Computed values

Dy5Pb3N (11-22) surface (space group P6_3/mcm)
functional: r2SCAN+rVV10
surface energy: 1.1 J/m2

Ra3Ga2O5F2 (0 0 1) surface (space group I4/mmm)
functional: r2SCAN
surface energy: 0.2 J/m2

AgSbTe (1 0 0) surface (space group C2/m)
functional: r2SCAN+rVV10
surface energy: 0.3 J/m2

Ga2SiTe (1 1 2) surface (space group I-42d)
functional: r2SCAN+rVV10
remark: may be polar
surface energy: 0.9 J/m2

cesium hydrogen selenate (0 0 1) surface (space group P2_1/c)
functional: r2SCAN
surface energy: 0.1 J/m2

La3Tl (1 1 1) surface (space group Pm-3m)
functional: r2SCAN
surface energy: 0.8 J/m2

BeZnSi2P4 (space group I-42m), (103) surface
functional: r2SCAN
surface energy: 1.2 J/m2

MnCo5Ga2 (1 1 3) surface (space group P4/mmm)
functional: r2SCAN
surface energy: 2.2 J/m2

Hf4GaN2 (10-10) surface (space group P6_3/mmc)
functional: r2SCAN
surface energy: 1.9 J/m2

As2TeS2 (1 0 0) surface (space group C2/m)
functional: r2SCAN+rVV10
surface energy: 0.2 J/m2

KLiS (0 0 1) surface (space group P4/nmm)
functional: r2SCAN
surface energy: 0.2 J/m2

LuThSe2 (10-14) surface (space group R-3m)
functional: r2SCAN
surface energy: 0.6 J/m2